Q: What does r2SCAN give for K2TaNbO6 (Imm2) (+2% biaxial strain in the (010) plane)?
A: The strain energy per atom is 6.885 meV per atom and the average of the two in-plane principal stresses (tension taken as positive) is 3.829 GPa.

Q: What does BLYP give for Bi2Se3 (dibismuth triselenide) (P21/m) (-4.5% biaxial strain in the (100) plane, other dimensions held)?
A: The strain energy per atom is 28.51 meV per atom and the average of the two in-plane principal stresses (tension taken as positive) is -3.000 GPa.

Q: What does PET-OMat-S (machine-learned potential) give for Nb4 Ta3 (I4/mmm) (-1.5% biaxial strain in the (110) plane)?
A: The strain energy per atom is 2.716 meV per atom and the average of the two in-plane principal stresses (tension taken as positive) is -1.639 GPa.

Task: estimate the r2SCAN result for As1 Ba1 I1 Sr1 (R3m) (+0.8% biaxial strain in the (11-20) plane).
Answer: strain energy per atom 0.826 meV per atom and average of the two in-plane principal stresses (tension taken as positive) 0.418 GPa

Q: What does r2SCAN give for Ba2 Ga2 Nb1 O10 Ta1 (P-1) (-1.2% biaxial strain in the (001) plane)?
A: The strain energy per atom is 1.911 meV per atom and the average of the two in-plane principal stresses (tension taken as positive) is -1.809 GPa.

Task: estimate the r²SCAN+rVV10 result for Al3 B1 Ga1 P5 (R3m) (+2% biaxial strain in the (0001) plane).
Answer: strain energy per atom 9.340 meV per atom and average of the two in-plane principal stresses (tension taken as positive) 3.897 GPa

Task: estimate the r2SCAN result for Li2 O4 Rb2 Th1 (C2/m) (+2.25% biaxial strain in the (010) plane, other dimensions held).
Answer: strain energy per atom 6.479 meV per atom and average of the two in-plane principal stresses (tension taken as positive) 2.683 GPa

Task: estimate the PBEsol result for chalcopyrite copper aluminium ditelluride (+3% biaxial strain in the (100) plane, other dimensions held).
Answer: strain energy per atom 17.75 meV per atom and average of the two in-plane principal stresses (tension taken as positive) 3.303 GPa

Q: What does r2SCAN give for half-Heusler lithium zinc arsenide (+2% uniaxial strain along [110], other dimensions held)?
A: The strain energy per atom is 2.698 meV per atom and the uniaxial stress σ (positive in tension) is 2.526 GPa.

Q: What does PBEsol+D3(BJ)-ATM+SOC give for BaSi2 (P4332) (+2.4% biaxial strain in the (001) plane, other dimensions held)?
A: The strain energy per atom is 11.61 meV per atom and the average of the two in-plane principal stresses (tension taken as positive) is 3.081 GPa.

Q: What does PBEsol give for tetragonal potassium metaniobate (+1% uniaxial strain along [001])?
A: The strain energy per atom is 0.464 meV per atom and the uniaxial stress σ (positive in tension) is 1.082 GPa.

Q: What does r2SCAN give for Cs1 Rb1 Te1 (P4/nmm) (+3% biaxial strain in the (001) plane)?
A: The strain energy per atom is 5.928 meV per atom and the average of the two in-plane principal stresses (tension taken as positive) is 0.560 GPa.